Computed values

## magnesium-doped tetragonal Hf0.5Zr0.5O2 (space group P42/nmc) with Mg on 3.12% of its cation sites and compensating vacancies on 1.56% of its O sites, coherent with the (111) plane of the polar phase at +1% biaxial strain, in its own most stable orientation, one SQS supercell (Zr16Hf15MgO63)
DFT-LDA results
remark: not checked against measurements; the tetragonal cell is distorted, and is tetragonal only on average
average high-frequency dielectric constant ε∞: 5.28

## dried amorphous SiO2, with strained, exposed Si and 1.4 free OH per nm², reaction O-H* + HfCl4 → O-HfCl3* + HCl (first ligand exchange), surface cell area 1.45 nm²
rev-vdW-DF2//r2SCAN+rVV10 results
remark: r2SCAN+rVV10 missed its lab check on barriers; a higher saddle may lie on the way; a lower path may exist; one patch of a glass that a learned potential made
Ea from the adsorbed state: 0.79 eV
ETS relative to separated reactants: -0.21 eV
activation energy of the reverse reaction starting from the adsorbed products: 0.47 eV
overall reaction barrier, maximum energy rise from any state to a subsequent state, including product desorption: 0.79 eV

## Si-terminated NiSi2(111) slab with Br substituted at one Si site 4.6 Å below the surface
r2SCAN+rVV10 on rescaled rev-vdW-DF2 geometries results
remark: the same calculation in rev-vdW-DF2 missed its lab check on pure metals
Br-for-Si substitutional energy with μ(Br) = E(HBr, gas) − ½E(H2, gas) and μ(Si) = E(solid Si) per atom: 3.93 eV

## low-density amorphous InGaZnO4 (4.75 g/cm³), O atom (bonded to 1 In, 1 Ga and 2 Zn; 2.73 Å from the defect) at an O vacancy holding one H (charge +1; as H on metal; the missing O was bonded to 1 In, 2 Ga and 1 Zn; nearest metals Ga at 1.9 Å, Ga at 2.2 Å, In at 2.3 Å, Zn at 2.5 Å and Ga at 3.0 Å)
LAK on r2SCAN geometries results
remark: such values missed their lab check; a learned potential made the glass
electric quadrupole coupling constant C_Q of the O-17 nucleus: -1.93 MHz

## H-covered Ru(0001) (θ = 1 ML, fcc sites), C atom (in C11H24N3Zr, which has no bond to the surface; bonded to 3 H and N; C-N 1.44 Å) of reacted ZrCp(NMe2)3 (turned into C11H24N3Zr (with H from the slab, with no bond to the surface)), adsorbate coverage of 0.99 per nm²
r2SCAN on r2SCAN+rVV10 geometries results
remark: other products may be lower
atoms-in-molecules (AIM) charge on C in the ground state: 0.39 e

## the gas-phase reaction Ru(EtCp)Et(CO)2 → Ru(EtCp)H(CO)2 + C2H4
r2SCAN-D4//PBE0-D3(BJ) results
remark: not checked against measurements
reaction enthalpy at 298 K: 67.8 kJ mol⁻¹

## gaseous Mo(allyl)3, name: tris(allyl)molybdenum
binary-encounter-Bethe (BEB) theory on Hartree-Fock orbitals with an ωB97M-V threshold results
remark: not checked against measurements; Hartree-Fock's electronic state may differ from DFT's
8 eV total electron ionisation (EI) cross-section: 0.149 Å²
10 eV total electron ionisation (EI) cross-section: 1.08 Å²
12 eV total electron ionisation (EI) cross-section: 2.74 Å²
15 eV total electron ionisation (EI) cross-section: 5.58 Å²
20 eV total electron ionisation (EI) cross-section: 11.4 Å²
30 eV total electron ionisation (EI) cross-section: 19.9 Å²

## gas-phase electron-impact dissociative ionization FeF2(CO)4 + e⁻ → F⁺ + FeF(CO)4 + 2e⁻
r2SCAN-D4//ωB97X-D3(BJ) results
remark: not checked against measurements; the double hybrid and the other functionals disagree; a ground state's spin is unsure
thermochemical threshold at 0 K: 20.82 eV

## amorphous multicomponent oxide with In, Ga and Zn cations in a mole ratio of 2:1:2, Zn atom (bonded to 5 O at 1.91 to 2.34 Å), quenched structure 3, no defects
LAK on r2SCAN geometries results
remark: such values missed their lab check; a learned potential made the glass
⁶⁷Zn quadrupole coupling constant (C_Q): -24.2 MHz

## clean α-Al2O3(0001), surface O atom (bonded to 3 Al, and to Al of the adsorbate; 0.1 Å below the adsorbate-free surface's top heavy atom; one of 3 alike) beside intact adsorbed AlCl3, adsorbate coverage of 0.73 per nm²
PBEsol ΔSCF on r2SCAN+rVV10 geometries results
remark: its lab check passed, but had no case like this
O 1s core ionization energy (relative to the vacuum level of the surface with no adsorbate, calibrated using one experimental peak): 536.61 eV
O 1s CLS relative to the substrate component: 1.15 eV

## the reaction hfac* + HI* → Hhfac* + I* on Rh(111), Hhfac: hexafluoroacetylacetone (enol), hfac: hexafluoroacetylacetonate
harmonic transition-state theory on optB88-vdW//rev-vdW-DF2 results
remark: the same calculation in rev-vdW-DF2 missed its lab check on barriers; a lower minimum lies just before the saddle
log10(kf/s⁻¹) at 200 °C, per site at unit coverages: 12.7
log10(kf/s⁻¹) at 300 °C, per site at unit coverages: 12.5
log10(kf/s⁻¹) at 400 °C, per site at unit coverages: 12.3

## the gas-phase reaction AlMe2(OAc) → AlMe2 + OAc
PBE0-D3(BJ) results
reactant Al-O distance to the leaving group: 1.917 Å
total Wiberg-Mayer bond order to the leaving ligand: 0.79
total Bader charge of the departing ligand in the reactant complex: -0.88 e
bond snapping energy (electronic, unrelaxed fragments): 581 kJ mol⁻¹

## YPtAl [Pnma], after r2SCAN structural relaxation, unit cell with b < a < c
r2SCAN + spin-orbit coupling results
average carrier speed at the Fermi level: 4.50 ×10⁵ m/s

## Ru/o-Hf0.5Zr0.5O2/Ru stack in short circuit ((111)-oriented Pca2_1 film, (0001)-oriented metal), 6 cation planes thick, ordered alloy, hcp Ru strained to fit the film, abrupt single-domain model, polarization counted from cubic fluorite, with 1/2 O removed for each outermost cation at its top interface, polarized away from the top interface
r2SCAN+rVV10 results
remark: the same calculation in HSE06 missed its lab check
Schottky barrier for electrons ΦBn (P away from the contact): 1.61 eV
electron injection barrier at the electrode to which the polarization points: 2.01 eV
hole injection barrier at the electrode from which the polarization points away: 2.96 eV
Φp (P pointing toward the interface): 2.56 eV

## Y5Ru2 [C2/c], r2SCAN-optimized geometry with lattice parameters b < c < a
r2SCAN + Boltzmann transport with a constant mean free path results
remark: not checked against measurements
[ρ(B) − ρ(0)]/ρ(0) (orbital, B ⊥ J, mean of three axes, Bλ = 100 T nm): 5.6 %
[ρ(B) − ρ(0)]/ρ(0) (orbital, B ⊥ J, mean of three axes, Bλ = 1000 T nm): 110 %
ordinary (orbital) longitudinal magnetoresistance averaged over three axes at a field–mean-free-path product of 100 T nm: 3.0 %
ordinary (orbital) longitudinal magnetoresistance averaged over three axes at a field–mean-free-path product of 1000 T nm: 47 %

## Si2N2O in non-crystalline form, reaction Si-N + HF → Si-F + H-N of one molecule with one Si-N bond, attack at Si bearing 2 O and 2 N, one 1.75 Å bond chosen as representative, leaving N attached to 3 Si with its other bonds 131° and 132° from it
r2SCAN on r2SCAN+rVV10 geometries results
remark: barely checked against measurements; a learned potential made the glass; probably about 0.2 eV too low, to judge by coupled cluster on molecules
ETS (vs. free gas + empty glass): 1.44 eV
activation energy relative to the molecule's lowest-energy state next to the bond: 1.61 eV

## gallium arsenide [F-43m], (110) APB, after shear displacement parallel to the boundary plane, starting from the ideal structure
HSE06 on r2SCAN geometries results
remark: not checked against measurements
planar fault energy: 498 mJ/m²

## titanium trialuminide [I4/mmm], (110) surface plane, D022 structure, 16.2 Å slab, relaxed in the 1×1 cell, cut between atomic planes 1.35 Å apart, with Al outermost on one side and Ti and Al on the other, on the side cut with Al outermost, for the Al atom 1.08 Å below the outermost atom
r2SCAN meta-GGA results
remark: may depend on the slab's thickness; r2SCAN probably overstates the clean faces' magnetism
out-of-plane displacement Δz from the bulk site (positive outward): 0.18 Å
lateral displacement relative to the bulk-terminated position: 0.00 Å
Bader charge: -0.09 e
minimum Al-Ti distance: 2.706 Å

## isolated Te⁰–Ta⁰ atom pair, lowest-energy state found, classical scattering from the repulsive branch, Te incident on Ta at rest, as a function of laboratory energy
scalar-relativistic r2SCAN results
remark: not checked against measurements
nuclear stopping power per unit atomic number density at 171 eV: 474 eV Å²
nuclear stopping power per unit atomic number density at 512 eV: 913 eV Å²
nuclear stopping power per unit atomic number density at 1705 eV: 1730 eV Å²
nuclear stopping power per unit atomic number density at 5116 eV: 2920 eV Å²

## the gas-phase dissociative ionization e⁻ + Mo(O)HCl → Mo(O)H + Cl⁺ + 2 e⁻
ωB97M-V//ωB97X-D3(BJ) results
remark: not checked against measurements
thermochemical threshold at 0 K: 17.66 eV

## t-HfO2 (space group P42/nmc) with 6.25% Mo on the cation sublattice and 3.12% compensating cation vacancies per cation site, fully relaxed, single Hf29Mo2O64 SQS
r2SCAN+rVV10 results
remark: the tetragonal cell is distorted, and is tetragonal only on average
mass per unit volume: 9.986 g cm⁻³
effective polar vibrational mode frequency: 221 cm⁻¹

## beta-silicon carbide, silicon-site bismuth (Bi_Si), defects of charge +1 at 1 × 10²⁰ cm⁻³, no scattering by free electrons or holes
HSE06 (partly with r2SCAN force constants) + T-matrix and Boltzmann transport results
remark: the same calculation in r2SCAN missed its lab check on dopants that give free carriers; from a small supercell, whose images affect the defect strongly
LTC at 300 K with the defect modelled solely by its mass difference ΔM: 174 W m-1 K-1

## N2H4* + F* -> NH2NH* + HF* on Mo (111)
harmonic transition-state theory on r2SCAN+rVV10//rev-vdW-DF2 results
remark: the same calculation in rev-vdW-DF2 missed its lab check on barriers
log10(k_rev/s⁻¹) at 300 °C, per site at unit coverages: 10.4

## otherwise H-terminated Si0.5Ge0.5(001)-(2×1), coherently strained to Si (−2.0% strain), reaction SiHCl3(g) → SiHCl2* + Cl* (dissociative adsorption; SiHCl2 goes to the Ge atom and Cl to the Si atom) at the two atoms of one dimer (bare Si and bare Ge), surface cell area 2.36 nm²
r2SCAN+rVV10 results
remark: one random arrangement of the alloy
zero-point vibrational energy (ZPVE) correction to the barrier height, measured from the adsorbed state: -0.01 eV
ZPE correction to the transition state energy, referenced to the separated reactants: 0.00 eV
ZPE correction to the adsorption energy of the unreacted adsorbed state: 0.01 eV
zero-point vibrational contribution to the energy of reaction, with the separated reactants as the zero of energy and the product as the final state: 0.02 eV

## wurtzite zinc oxide, zinc-site aluminum (Al_Zn), defects of charge +1 at 1×10²⁰ cm⁻³, no scattering by free electrons or holes, mean over crystal directions
r2SCAN + T-matrix and Boltzmann transport results
remark: this method missed its lab check on dopants that give free carriers; the defect's scattering is probably a little low
phonon thermal conductivity at 200 K: 62.8 W m-1 K-1
phonon thermal conductivity at 400 K: 28.8 W m-1 K-1
phonon thermal conductivity at 600 K: 18.0 W m-1 K-1

## interstitial H near the interface of amorphous HfO2 on amorphous InGaZn4O7, 0.7 Å into the amorphous HfO2 from interface 2, bonded to 1 O at charge +1, bonded to 1 In + 1 Zn at charge -1, Fermi level at the VBM of amorphous InGaZn4O7, against H2 molecules
r2SCAN meta-GGA results
remark: one site in one model; its depth differs with its charge; not checked against measurements
E_form(q = -1): 2.49 eV

## isolated slab with 6 metal-atom layers built from bulk P42/nmc ZrO2 in the (110) orientation, (a, b, c) = (3.6, 3.6, 5.2) Å for indexing, 2:1 F-for-O exchange on both faces, 1 O replaced per face per 26 Å² cell
HSE06 on r2SCAN+rVV10 geometries results
remark: not checked against measurements; it may have no barrier to the lower form; only metastable; the k-mesh can miss a band edge
surface ionization potential on the side where the vacuum level lies higher: 9.04 eV
ionisation potential referenced to the lower of the two faces' vacuum levels: 8.98 eV
electron affinity referenced to the higher of the slab's two vacuum levels: 3.53 eV
electron affinity (EA) on the lower-vacuum-level side: 3.47 eV
calculated VBM–CBM gap (counting any surface states): 5.51 eV

## N(CH3)2 ligand loss from Ta(N(CH3)2)(NH2)* to give Ta(NH2)* and N(CH3)2* on the N-terminated ε-TaN(10-11) surface
harmonic transition-state theory on optB88-vdW//rev-vdW-DF2 results
remark: the same calculation in rev-vdW-DF2 missed its lab check on barriers
log10(kf/s⁻¹) at 200 °C: 1.3
log10(kf/s⁻¹) at 300 °C: 3.4
log10(kf/s⁻¹) at 400 °C: 4.8
log10(k_rev/s⁻¹) at 300 °C, per site at unit coverages: 4.6

## RhCl3* + AlCl2* → AlCl3* + RhCl2* on RhAl(110) (Al/Rh termination)
harmonic transition-state theory on rev-vdW-DF2 results
remark: this method missed its lab check on barriers; the path may rise further; only an estimate, as no saddle converged
log10(kf/s⁻¹) at 200 °C, per site at unit coverages: 8.1
log10(kf/s⁻¹) at 300 °C, per site at unit coverages: 8.8
log10(kf/s⁻¹) at 400 °C, per site at unit coverages: 9.3
log10(k_rev/s⁻¹) at 300 °C, per site at unit coverages: 2.7

## MoOCl4(ads) on hex. MoSi2(10-11) (Si-term.)
rev-vdW-DF2 results
remark: this method missed its lab check
E_ads (negative if bound): -3.26 eV
formation energy (reference phases: Mo(s), HCl(g), H2O(g), H2(g)): -4.05 eV

## ZrO2, tetragonal, S.G. P42/nmc, cation sites 6.25% Ga and 6.25% Ta, fully relaxed, single Zr28Ga2Ta2O64 SQS
r2SCAN meta-GGA results
remark: not checked against measurements; the tetragonal cell is distorted, and is tetragonal only on average; the cell is held, and may deform if free
average high-frequency dielectric constant ε∞: 5.01

## electron-impact cracking of SbO(OH)2 gas to SbO(OH)⁺ + OH + 2e⁻
B2GP-PLYP-D3(BJ)//ωB97X-D3(BJ) results
remark: not checked against measurements
thermochemical threshold at 0 K: 11.57 eV